Compound  Space group  System  Method  Remark  Result
CaSi<sub>2</sub>H<sub>4</sub>I<sub>2</sub>  C2/m, monoclinic  -  DD-r²SCANH with spin-orbit coupling  -  theoretical E<sub>g</sub> 4.2 eV
AgTaF<sub>6</sub>  R-3, rhombohedral  -  r²SCAN  -  formation enthalpy -2.9 eV per atom
CoP<sub>2</sub>  P2<sub>1</sub>/c, monoclinic  -  r²SCAN  -  high-frequency dielectric constant 21.14; lowest optical phonon frequency 167 cm-1; maximum phonon frequency ω<sub>max</sub> at Γ (with NAC) 495 cm-1; highest principal index of refraction 4.73; ⟨Z*⟩(Co) -5.11 e
Ba8CaTe3O18  P21/c  -  r²SCAN  -  magnetization M 0.0 Bohr magnetons per atom
LiBaYO<sub>3</sub>  Cmcm, orthorhombic  temperature: 300  Boltzmann equation in PET-OMAD, on a structure that the potential relaxed and DFT didn't  -  isotropic average of the lattice thermal conductivity κ<sub>l</sub> at 300 K from MLP-based BTE calculations 3.59 W/mK; κ<sub>ph</sub> at 300 K along the most thermally conductive direction, from the BTE using a machine learning potential (MLP) 5.63 W/mK; mean phonon thermal conductivity κ<sub>ph</sub> at 300 K for isotopically pure material (Boltzmann transport, machine-learned force field) 3.62 W/mK; average phonon linewidth-to-frequency ratio at 300 K from the Boltzmann transport equation with a machine-learned interatomic potential 3.3 %; κ<sub>C</sub>/(κ<sub>P</sub> + κ<sub>C</sub>) at 300 K (phonon BTE, ML potential) 9 %; proportion of heat-carrying phonon scattering due to 4-phonon interactions at 300 K (Peierls-Boltzmann equation, machine-learning force field) 8 %
RbCdVSe<sub>4</sub>  I-4, tetragonal  -  r²SCAN+rVV10  -  lowest optical phonon frequency 23 cm-1; maximum phonon frequency ω<sub>max</sub> at Γ (with NAC) 376 cm-1; vibrational frequency of rubidium moving in phase with its own copies 60 cm-1
NbSe2  P63/mmc  -  r²SCAN  the magnetic order is undecided  magnetization M 0.1 Bohr magnetons per atom
Li<sub>3</sub>Rh<sub>2</sub>H<sub>6</sub>  I4/mmm, tetragonal  -  r²SCAN  -  magnetization M 0.0 Bohr magnetons per atom
YMgAl  P-62m  wavelength: 532, thickness: 10  r²SCAN, from the optical spectrum  -  Drude plasma energy ħω_p 1.81 eV
SrU<sub>2</sub>O<sub>7</sub>  R-3m, rhombohedral  temperature: 300  Boltzmann equation in PET-OMat, on a structure that the potential relaxed and DFT didn't  -  κ<sub>C</sub>/(κ<sub>P</sub> + κ<sub>C</sub>) at 300 K (phonon BTE, ML potential) 18 %; proportion of heat-carrying phonon scattering due to 4-phonon interactions at 300 K (Peierls-Boltzmann equation, machine-learning force field) 7 %; thermal-conductivity-weighted median phonon mean free path at 300 K from the BTE with a machine-learning interatomic potential 8.0 nm
Cs2SnI6  Fm-3m  -  r²SCAN+rVV10  -  magnetization M 0.0 Bohr magnetons per atom
HoCuAgIn  F-43m, cubic  -  r²SCAN  -  formation enthalpy -0.4 eV per atom
AgNbMoO<sub>6</sub>  P1, triclinic  -  PBE0  -  magnetization M 0.0 Bohr magnetons per atom
LuHfAu<sub>4</sub>  P4/mmm, tetragonal  -  PBEsol with the coupling to phonons  -  Sommerfeld coefficient 3.98 mJ/(mol K²)
BiPdTe  P-3m1, trigonal  -  r²SCAN+rVV10  -  formation enthalpy -0.3 eV per atom
LuYPtAg  F-43m, cubic  -  r²SCAN  -  V/N 21 A^3/atom
Li<sub>3</sub>MgZrN<sub>3</sub>  R3m, rhombohedral  -  r²SCAN  -  high-frequency dielectric constant 6.04; min ω<sub>opt</sub>(Γ) 130 cm-1; maximum phonon frequency ω<sub>max</sub> at Γ (with NAC) 700 cm-1; lowest IR-active phonon frequency 130 cm-1; zero-frequency birefringence 2.84
C15 LuIr<sub>2</sub>  -  -  r²SCAN  -  formation enthalpy -0.9 eV per atom
Lu3Ni3Pb2  Cmcm  wavelength: 633, thickness: 10  r²SCAN+rVV10, for the best-conducting or the mean polarisation  -  ħω_p of the lowest plasmon (most conductive polarisation or polarisation average) 14.73 eV
Ca<sub>3</sub>Hg<sub>4</sub>Po  R3m, rhombohedral  -  r²SCAN  -  r.m.s. velocity on the Fermi surface 5.68 10⁵ m/s; intermediate-to-minimum plasma frequency ratio 8.5
Rb<sub>2</sub>LiCuTe<sub>2</sub>  P-4m2, tetragonal  -  r²SCAN+rVV10  -  V/N 30 A^3/atom
MoAl<sub>3</sub>B<sub>8</sub>  Fmmm, orthorhombic  -  a learned potential, quasi-harmonic to first order, on a structure that the potential relaxed and DFT didn't  -  orientationally averaged coefficient of linear thermal expansion α at 300 K from a machine-learned interatomic potential 8.7 ×10⁻⁶ K⁻¹; mean α<sub>L</sub> (ML potential, 300–1000 K) 11.0 ×10⁻⁶ K⁻¹; mean Grüneisen constant at 300 K using a machine-learned force field 1.81; (∂P/∂T)_V at 300 K from a machine-learned interatomic potential 5.55 MPa/K; linear thermal expansion coefficient along the a axis at 300 K from a machine-learning potential 6.1 ×10⁻⁶ K⁻¹; linear thermal expansion coefficient along the b axis at 300 K from a machine-learned potential 6.3 ×10⁻⁶ K⁻¹
HgCdI4  C2/m  -  r²SCAN  -  conduction-band effective mass 0.47 m_0
SbI<sub>2</sub>Cl  Immm, orthorhombic  -  optB88-vdW  -  magnetization M 0.0 Bohr magnetons per atom